{"formula": "(101) face of α-cristobalite (SiO2) bearing 4.9 single silanols (≡Si–OH) per square nanometre", "case": "reaction O-Ge(OMe)3* + Se(SiMe3)2 → O-Ge(OMe)2(Se(SiMe3))* + SiMe3(OMe) (ligand swap with a co-reactant; following O-H* + Ge(OMe)4 → O-Ge(OMe)3* + MeOH; the grafted Ge is bonded to one O of the surface), simulation cell of area 1.63 nm²", "xc": "HSE06-D3(BJ)//r2SCAN+rVV10", "remark": "not checked against measurements", "reactant E_ad (negative for exothermic adsorption) [eV]": -0.76, "E_rxn (non-interacting reactants to non-interacting products) [eV]": -0.97, "final-state energy with the by-product desorbed, referenced to the isolated reactants (best site found) [eV]": -1.06, "reaction energy from isolated reactants to adsorbed products (before desorption) [eV]": -1.51, "ΔE_des (gaseous product) [eV]": 0.54}